Relaxed structures from a DFT study of an As vacancy near the interface of HfO2 on GaAs(110)

They can include metastable forms and reference structures, such as a clean host or a free molecule. Learned potentials proposed many of the starting structures, and made any amorphous part.

A periodic cell (As47Ga48H4Hf39O78, charge -2, net moment 1 μB), relaxed in HSE06:
216
Lattice="11.3358 0 0 0 12.0234 0 -0.0142 0.5917 27.5038" pbc="T T T"
As 7.068 0.135 0.019
Ga 8.234 2.29 0.126
As 1.266 0.122 0.316
As 6.914 4.396 0.275
As 1.349 4.064 0.444
Ga 2.856 2.067 0.454
Ga 8.714 10.396 0.502
Ga 8.52 6.184 0.637
Ga 2.686 10.172 0.584
As 1.31 8.098 0.718
As 7.349 8.341 0.664
Ga 2.659 6.049 0.807
Ga 5.871 0.22 2.236
As 9.837 2.208 2.208
Ga 0.045 0.261 2.437
As 4.313 2.15 2.439
Ga 5.678 4.207 2.42
As 4.324 10.275 2.398
Ga 11.331 4.12 2.485
As 4.335 6.247 2.527
Ga 5.729 8.279 2.548
As 9.973 6.178 2.566
As 9.979 10.285 2.576
Ga 11.279 8.238 2.719
Ga 8.55 2.191 4.342
As 7.097 0.212 4.385
As 1.473 4.197 4.44
As 7.12 4.197 4.4
As 1.442 0.262 4.474
Ga 2.933 2.209 4.492
Ga 2.864 6.236 4.531
Ga 8.506 6.2 4.532
As 7.136 8.25 4.543
Ga 2.887 10.291 4.454
As 1.467 8.265 4.589
Ga 8.538 10.288 4.564
Ga 5.725 0.245 6.442
As 9.938 2.223 6.393
Ga 5.725 4.21 6.423
As 4.31 2.231 6.494
Ga 0.079 4.192 6.481
As 4.283 6.223 6.52
As 9.964 6.21 6.495
Ga 5.658 8.258 6.518
As 4.256 10.276 6.482
Ga 0.117 0.291 6.592
Ga 11.307 8.268 6.565
As 9.948 10.321 6.578
Ga 8.46 2.195 8.393
As 1.56 4.154 8.442
As 7.069 4.221 8.456
Ga 8.494 6.215 8.477
Ga 2.805 6.255 8.529
As 1.402 8.255 8.524
As 7.098 8.259 8.502
Ga 2.787 10.293 8.507
As 6.938 0.267 8.557
As 1.602 0.412 8.605
Ga 8.453 10.319 8.573
Ga 3.448 2.418 8.85
Ga 5.226 4.01 10.182
As 9.959 2.213 10.359
Ga 0.104 4.185 10.39
Ga 5.049 0.521 10.508
As 9.915 6.148 10.467
As 4.234 6.261 10.519
Ga -0.006 8.152 10.545
Ga 5.627 8.27 10.475
As 4.146 10.211 10.519
As 9.978 10.21 10.53
Ga 0.064 12.239 10.551
As 7.121 12.183 12.076
Ga 8.384 2.241 12.224
Ga 3.276 1.868 12.34
As 1.645 3.977 12.295
As 6.813 4.102 12.27
Ga 8.267 6.11 12.305
As 7.006 8.203 12.472
Ga 2.669 10.137 12.509
Ga 8.487 10.155 12.475
Ga 2.926 6.06 12.62
As 1.402 8.039 12.584
As 1.394 12.215 12.657
Ga 5.703 12.073 13.949
Ga 0.037 4.38 14.069
As 9.966 2.271 14.166
As 9.641 6.108 14.336
Ga 11.088 8.119 14.377
As 4.136 10.208 14.416
Ga 5.676 4.094 14.482
Ga 5.61 8.215 14.516
As 4.328 2.007 14.614
Ga 11.128 12.18 14.581
As 9.755 10.16 14.677
As 4.271 6.134 14.753
H 8.98 2.344 15.317
O 1.087 4.984 15.437
O 6.507 11.614 15.609
H 6.556 8.42 15.752
O 7.017 4.102 15.945
O 0.366 7.966 16.287
O 0.079 0.719 16.508
Hf 4.373 11.927 16.588
Hf 8.326 5.572 16.692
Hf 1.571 6.23 16.762
O 8.658 7.878 17.187
O 9.063 3.791 17.294
Hf 10.229 9.051 17.291
O 6.538 6.273 17.428
Hf 7.224 11.576 17.392
O 3.094 1.18 17.487
O 5.883 1.169 17.467
O 2.729 10.752 17.475
Hf 10.396 2.301 17.594
Hf 6.926 2.848 17.605
O 3.231 7.486 17.618
O 8.551 1.284 17.714
O 2.9 4.902 17.675
O 5.372 10.505 17.791
O 8.976 10.635 17.831
O 5.103 3.765 17.867
Hf 4.632 5.939 17.967
Hf 1.305 12.199 18.047
O 0.292 5.561 18.067
O 1.087 2.467 18.193
Hf 3.21 3.022 18.369
Hf 3.7 9.295 18.456
O 8.737 5.936 18.709
O 0.067 10.43 18.665
Hf 7.43 7.543 18.89
O 10.617 7.947 19.049
O 10.83 0.956 19.124
O 5.273 7.736 19.21
O 7.269 11.789 19.506
Hf 10.557 5.933 19.621
Hf 9.337 11.72 19.575
O 7.163 3.217 19.653
O 10.43 3.486 19.676
O 2.151 9.072 19.855
O 7.64 9.251 19.851
O 1.934 0.682 19.984
O 4.34 2.144 20.047
O 2.255 3.757 20.04
O 4.901 5.228 19.972
O 4.198 10.356 20.21
Hf 0.157 9.165 20.35
Hf 0.72 2.422 20.413
Hf 6.274 10.474 20.63
O 7.25 6.806 20.803
Hf 8.784 3.404 20.914
Hf 5.53 3.462 20.949
O 8.95 1.267 20.971
O 0.667 6.38 21.047
O 10.116 10.607 21.068
Hf 3.49 0.595 21.237
O 9.406 5.297 21.219
Hf 5.262 6.807 21.224
O 3.292 7.07 21.448
Hf 2.269 5.166 21.555
O 5.419 12.102 21.605
O 10.052 8.057 21.682
Hf 3.119 9.165 21.729
O 5.284 8.827 21.867
O 0.173 1.294 22.077
O 0.91 3.694 22.109
O 7.222 4.332 22.107
O 4.109 4.271 22.241
O 1.137 8.925 22.216
O 7.525 10.842 22.333
O 2.898 1.864 22.594
Hf 8.176 6.265 22.562
O 3.054 11.062 22.558
O 5.933 2.317 22.702
Hf 9.203 9.587 22.735
O 9.323 2.998 22.845
Hf 9.681 0.911 22.858
Hf 0.202 7.254 23.053
O 5.877 6.515 23.158
O 7.749 8.271 23.32
O 1.781 5.899 23.376
Hf 6.264 12.274 23.387
O 9.989 6.068 23.613
Hf 0.968 2.414 23.734
O 10.036 11.157 23.793
Hf 5.809 8.651 23.893
O 3.535 8.847 23.945
O 7.917 1.141 24.028
Hf 4.232 3.043 23.956
Hf 7.606 3.186 24
O 10.26 8.611 24.18
O 5.543 10.607 24.29
O 4.602 0.953 24.478
O 7.815 5.327 24.462
Hf 3.426 11.379 24.547
O 10.731 1.456 24.604
O 1.729 12.441 24.666
O 2.431 3.229 24.827
O 4.014 5.048 24.784
O 0.188 4.247 24.903
O 5.928 3.544 25.001
Hf 5.827 5.689 25.182
O 0.893 7.294 25.159
Hf 2.038 5.262 25.288
O 0.962 9.887 25.329
Hf 9.816 5.104 25.371
Hf 11.314 11.682 25.402
O 5.713 7.628 25.544
Hf 2.553 8.551 25.676
O 8.819 3.388 25.776
Hf 10.742 8.589 26.083
O 3.425 10.329 26.306
O 3.122 6.784 26.415
O 9.748 6.799 26.56
O 10.022 10.444 26.6
H 3.893 2.639 26.789
H 6.432 8.899 26.974

A periodic cell (As47Ga48H4Hf39O78, charge -3), relaxed in HSE06:
216
Lattice="11.3358 0 0 0 12.0234 0 -0.0142 0.5917 27.5038" pbc="T T T"
Ga 8.253 2.276 0.141
As 1.263 0.11 0.311
As 6.925 4.381 0.273
As 1.338 4.048 0.435
Ga 2.861 2.054 0.458
Ga 8.718 10.389 0.503
Ga 8.529 6.17 0.648
Ga 2.687 10.166 0.587
As 1.309 8.086 0.708
As 7.36 8.327 0.662
Ga 2.654 6.03 0.806
Ga 5.876 0.202 2.209
As 9.847 2.184 2.209
As 4.309 2.117 2.444
Ga 5.684 4.165 2.425
As 4.329 10.254 2.385
Ga 0.06 0.238 2.451
Ga 0.018 4.085 2.513
As 4.339 6.206 2.513
Ga 5.717 8.246 2.532
As 9.976 6.138 2.573
As 9.985 10.26 2.567
Ga 11.273 8.204 2.721
As 7.098 0.176 4.35
Ga 8.548 2.16 4.346
As 7.095 4.145 4.422
Ga 2.879 10.264 4.445
As 1.457 0.243 4.476
As 1.494 4.128 4.46
Ga 8.487 6.148 4.534
Ga 2.87 6.167 4.525
As 7.12 8.202 4.524
Ga 8.52 10.236 4.541
Ga 3.024 2.158 4.585
As 1.498 8.21 4.554
Ga 5.643 0.271 6.356
As 9.972 2.187 6.368
Ga 5.631 4.07 6.432
Ga 0.122 4.168 6.546
As 4.276 6.154 6.519
As 9.976 6.165 6.466
Ga 0.017 8.194 6.531
Ga 5.626 8.204 6.493
As 4.253 10.236 6.464
As 10 10.226 6.493
Ga 0.124 0.22 6.611
As 4.164 2.158 6.723
As 7.135 12.15 8.312
Ga 8.501 2.178 8.361
As 1.636 3.954 8.444
As 7.099 4.2 8.403
Ga 8.504 6.191 8.434
Ga 2.747 6.111 8.501
As 1.44 8.185 8.501
As 7.077 8.199 8.47
Ga 8.546 10.171 8.476
Ga 2.724 10.287 8.457
As 1.607 0.42 8.568
Ga 5.584 12.177 10.207
As 9.971 2.196 10.336
Ga 0.084 4.204 10.272
Ga 5.506 4.166 10.297
As 9.903 6.153 10.445
Ga 5.589 8.224 10.441
As 4.165 10.179 10.442
Ga 0.041 12.181 10.44
As 4.218 6.227 10.501
Ga 0.015 8.129 10.5
As 9.973 10.15 10.507
Ga 4.244 2.13 10.552
As 7.215 12.155 12.127
Ga 8.434 2.257 12.204
Ga 8.323 6.178 12.322
As 1.417 4.164 12.354
As 6.942 4.17 12.367
As 6.977 8.209 12.449
Ga 2.789 2.1 12.498
Ga 8.514 10.111 12.465
Ga 2.71 10.219 12.465
Ga 2.919 6.103 12.615
As 1.428 8.107 12.558
As 1.274 12.2 12.648
Ga 5.646 12.092 13.883
As 9.932 2.309 14.212
Ga 11.232 4.493 14.154
As 9.596 6.257 14.403
Ga 11.143 8.191 14.39
As 4.121 10.225 14.408
As 4.281 2.028 14.536
Ga 5.654 4.121 14.482
Ga 5.604 8.23 14.499
Ga 11.072 12.194 14.593
As 9.729 10.165 14.697
As 4.25 6.155 14.763
H 8.863 2.329 15.287
O 1.032 4.987 15.501
O 6.466 11.704 15.58
H 6.543 8.45 15.74
O 6.993 4.12 15.961
O 0.386 8.001 16.314
O 0.062 0.726 16.517
Hf 4.358 11.969 16.562
Hf 8.303 5.593 16.704
Hf 1.56 6.254 16.787
O 8.64 7.918 17.217
O 9.053 3.811 17.297
Hf 10.221 9.08 17.292
O 6.528 6.302 17.437
Hf 7.202 11.598 17.361
O 3.077 1.211 17.471
O 5.86 1.195 17.468
O 2.722 10.782 17.468
Hf 10.385 2.319 17.59
Hf 6.916 2.867 17.613
O 3.236 7.511 17.628
O 8.534 1.304 17.717
O 2.894 4.925 17.689
O 5.362 10.524 17.747
O 8.957 10.663 17.821
O 5.093 3.786 17.875
Hf 4.625 5.962 17.977
Hf 1.293 12.218 18.046
O 0.304 5.594 18.117
O 1.072 2.486 18.195
Hf 3.204 3.041 18.372
Hf 3.7 9.328 18.445
O 8.727 5.957 18.716
O 0.054 10.451 18.658
Hf 7.425 7.569 18.904
O 10.814 0.971 19.124
O 10.61 7.975 19.059
O 5.274 7.762 19.22
O 7.24 11.799 19.484
Hf 10.542 5.971 19.643
Hf 9.312 11.739 19.567
O 7.152 3.236 19.659
O 10.416 3.497 19.68
O 2.145 9.106 19.851
O 7.653 9.272 19.876
O 1.929 0.699 19.98
O 4.338 2.158 20.047
O 2.252 3.765 20.044
O 4.897 5.246 19.981
O 4.207 10.372 20.198
Hf 0.709 2.438 20.41
Hf 0.15 9.196 20.352
Hf 6.274 10.491 20.64
O 7.246 6.821 20.814
Hf 8.776 3.416 20.918
O 8.927 1.276 20.967
Hf 5.523 3.475 20.961
O 0.661 6.389 21.064
O 10.106 10.632 21.065
Hf 3.485 0.611 21.235
O 9.394 5.31 21.229
Hf 5.258 6.824 21.23
O 3.285 7.083 21.443
Hf 2.264 5.175 21.56
O 5.411 12.11 21.613
O 10.052 8.072 21.678
Hf 3.114 9.178 21.722
O 5.277 8.842 21.871
O 0.162 1.303 22.068
O 0.901 3.704 22.107
O 7.215 4.341 22.116
O 4.1 4.279 22.248
O 1.134 8.936 22.213
O 7.526 10.863 22.335
O 3.047 11.072 22.547
O 2.891 1.875 22.59
Hf 8.164 6.273 22.575
O 5.922 2.324 22.703
Hf 9.197 9.594 22.735
O 9.32 3.002 22.841
Hf 9.673 0.91 22.851
Hf 0.201 7.263 23.056
O 5.87 6.523 23.162
O 7.739 8.285 23.324
O 1.783 5.905 23.38
Hf 6.256 12.284 23.397
O 9.982 6.079 23.616
Hf 0.957 2.421 23.731
O 10.031 11.16 23.787
Hf 5.794 8.653 23.902
O 3.528 8.859 23.943
O 7.914 1.148 24.025
Hf 4.228 3.045 23.964
Hf 7.613 3.191 24.013
O 10.256 8.619 24.176
O 5.54 10.611 24.288
O 4.589 0.953 24.478
O 7.809 5.337 24.471
Hf 3.414 11.374 24.544
O 10.724 1.456 24.596
O 1.724 12.446 24.653
O 2.423 3.231 24.823
O 4.015 5.04 24.794
O 0.184 4.248 24.889
O 5.929 3.541 25.003
Hf 5.825 5.686 25.202
O 0.888 7.298 25.154
Hf 2.036 5.261 25.294
O 0.964 9.892 25.317
Hf 9.818 5.108 25.375
Hf 11.314 11.685 25.403
O 5.699 7.627 25.548
Hf 2.547 8.551 25.684
O 8.826 3.39 25.764
Hf 10.74 8.591 26.085
O 3.427 10.328 26.299
O 3.118 6.779 26.404
O 9.752 6.803 26.556
O 10.026 10.444 26.589
H 3.885 2.627 26.778
H 6.459 8.879 26.96
As 7.067 0.716 27.494

A periodic cell (As47Ga48H4Hf39O78, charge -2, net moment 1 μB), relaxed in HSE06:
216
Lattice="11.3358 0 0 0 12.0234 0 -0.0142 0.5917 27.5038" pbc="T T T"
Ga 8.219 2.275 0.125
As 1.234 0.104 0.299
As 6.893 4.376 0.287
Ga 2.818 2.051 0.429
As 1.298 4.045 0.423
Ga 8.69 10.377 0.483
Ga 8.497 6.17 0.636
Ga 2.655 10.158 0.581
As 1.278 8.081 0.716
As 7.322 8.323 0.657
Ga 2.615 6.026 0.8
Ga 5.842 0.19 2.211
As 9.8 2.183 2.202
Ga 0.003 0.229 2.41
As 4.28 2.119 2.404
Ga 5.644 4.176 2.429
As 4.293 10.249 2.385
Ga 11.295 4.094 2.477
As 4.293 6.209 2.514
Ga 5.678 8.241 2.521
As 9.932 6.145 2.575
As 9.939 10.25 2.561
Ga 11.242 8.205 2.72
Ga 8.492 2.155 4.327
As 1.407 0.213 4.428
As 7.05 0.173 4.366
Ga 2.904 2.159 4.448
As 7.047 4.146 4.444
As 1.446 4.156 4.423
Ga 2.866 10.251 4.448
Ga 2.833 6.194 4.523
Ga 8.444 6.156 4.532
As 7.067 8.194 4.516
Ga 8.461 10.221 4.521
As 1.445 8.225 4.579
Ga 11.284 0.168 6.438
As 9.899 2.189 6.352
Ga 0.008 4.176 6.431
Ga 5.744 0.184 6.477
As 4.25 2.144 6.464
Ga 5.646 4.161 6.5
As 4.257 6.189 6.514
As 9.915 6.193 6.485
Ga 5.639 8.231 6.525
As 4.234 10.239 6.473
As 9.858 10.204 6.525
Ga 11.312 8.217 6.567
Ga 8.44 2.114 8.36
As 1.465 4.132 8.4
Ga 2.796 2.018 8.461
As 7.106 4.195 8.468
Ga 2.849 6.16 8.548
Ga 8.466 6.233 8.483
As 1.432 8.165 8.53
As 7.055 8.26 8.52
Ga 8.401 10.339 8.544
As 1.32 12.121 8.451
As 6.89 0.257 8.619
Ga 2.847 10.188 8.554
Ga 4.217 2.176 10.437
As 9.925 2.208 10.354
Ga 0.032 4.176 10.365
Ga 5.689 4.143 10.513
As 4.308 6.224 10.537
As 9.919 6.181 10.463
Ga 0.013 8.166 10.534
Ga 5.538 8.398 10.486
As 9.932 10.174 10.525
As 4.27 10.51 10.489
Ga 11.303 12.213 10.531
As 7.116 12.211 11.968
Ga 8.442 2.178 12.3
As 1.547 4.139 12.312
Ga 8.379 6.271 12.375
Ga 2.768 10.175 12.389
As 7.107 4.215 12.485
As 7.001 8.282 12.463
Ga 8.471 10.258 12.508
Ga 2.974 6.138 12.623
As 1.445 8.103 12.564
As 1.328 12.167 12.642
Ga 2.865 2.048 12.675
Ga 5.727 12.049 13.864
Ga 0.006 4.474 14.143
As 10.034 2.324 14.224
As 9.697 6.244 14.414
Ga 11.192 8.202 14.412
As 4.116 10.245 14.396
Ga 5.707 4.182 14.505
Ga 5.632 8.276 14.514
As 4.392 2.051 14.563
Ga 11.12 12.2 14.619
As 9.783 10.177 14.696
As 4.286 6.191 14.766
H 9 2.402 15.33
O 1.147 5.022 15.453
O 6.485 11.666 15.589
H 6.551 8.481 15.773
O 7.029 4.136 15.976
O 0.433 8.021 16.328
O 0.103 0.719 16.523
Hf 4.392 11.94 16.563
Hf 8.345 5.606 16.721
Hf 1.595 6.264 16.797
O 8.676 7.904 17.213
O 9.08 3.817 17.312
Hf 10.252 9.079 17.302
O 5.894 1.2 17.449
O 6.555 6.307 17.442
Hf 7.236 11.605 17.368
O 3.11 1.208 17.453
O 2.751 10.773 17.474
Hf 10.414 2.323 17.599
Hf 6.946 2.871 17.62
O 3.259 7.504 17.639
O 8.564 1.305 17.708
O 2.918 4.926 17.701
O 5.386 10.528 17.769
O 8.98 10.654 17.827
O 5.117 3.787 17.874
Hf 4.654 5.956 17.99
Hf 1.328 12.213 18.049
O 0.293 5.577 18.072
O 1.103 2.483 18.195
Hf 3.228 3.035 18.373
Hf 3.722 9.321 18.459
O 8.746 5.958 18.731
O 0.073 10.448 18.669
Hf 7.449 7.574 18.911
O 10.841 0.97 19.125
O 10.64 7.962 19.059
O 5.297 7.764 19.227
O 7.269 11.8 19.487
Hf 10.57 5.951 19.636
Hf 9.345 11.733 19.57
O 7.173 3.233 19.664
O 10.443 3.496 19.681
O 2.164 9.1 19.859
O 7.677 9.272 19.889
O 1.955 0.698 19.981
O 4.359 2.154 20.048
O 2.273 3.763 20.046
O 4.918 5.244 19.987
O 4.222 10.373 20.208
Hf 0.734 2.432 20.415
Hf 0.169 9.186 20.357
Hf 6.293 10.496 20.638
O 7.264 6.82 20.818
Hf 8.798 3.413 20.921
O 8.951 1.274 20.965
Hf 5.541 3.472 20.965
O 0.681 6.383 21.055
O 10.125 10.625 21.07
Hf 3.505 0.605 21.24
O 9.415 5.306 21.229
Hf 5.276 6.827 21.234
O 3.302 7.079 21.449
Hf 2.284 5.171 21.56
O 5.432 12.112 21.617
O 10.065 8.064 21.678
Hf 3.128 9.175 21.73
O 5.289 8.842 21.879
O 0.175 1.299 22.071
O 0.918 3.701 22.109
O 7.232 4.337 22.117
O 1.148 8.929 22.22
O 4.116 4.272 22.251
O 7.537 10.861 22.34
O 2.903 1.869 22.593
Hf 8.18 6.267 22.576
O 3.063 11.069 22.555
O 5.939 2.322 22.711
Hf 9.204 9.589 22.729
O 9.33 2.998 22.847
Hf 9.682 0.907 22.852
Hf 0.206 7.257 23.053
O 5.883 6.518 23.165
O 7.749 8.279 23.328
O 1.793 5.906 23.38
Hf 6.269 12.277 23.404
O 9.992 6.072 23.621
Hf 0.964 2.416 23.73
O 10.037 11.155 23.786
Hf 5.809 8.651 23.905
O 7.925 1.145 24.033
Hf 4.235 3.04 23.964
Hf 7.613 3.188 24.007
O 3.532 8.859 23.953
O 10.26 8.613 24.172
O 5.551 10.606 24.302
O 4.598 0.95 24.482
O 7.819 5.328 24.476
Hf 3.425 11.37 24.55
O 10.731 1.451 24.598
O 1.728 12.431 24.661
O 2.429 3.227 24.823
O 4.017 5.041 24.796
O 0.189 4.238 24.884
O 5.933 3.539 25.007
Hf 5.828 5.682 25.194
O 0.881 7.287 25.16
Hf 2.036 5.257 25.285
O 0.955 9.878 25.332
Hf 9.825 5.099 25.379
Hf 11.31 11.676 25.396
O 5.698 7.621 25.55
Hf 2.541 8.546 25.679
O 8.823 3.387 25.783
Hf 10.726 8.582 26.08
O 3.412 10.322 26.311
O 3.105 6.775 26.417
O 9.732 6.797 26.562
O 10.004 10.436 26.586
H 3.859 2.62 26.768
H 6.414 8.869 26.962
As 7.035 0.712 27.5
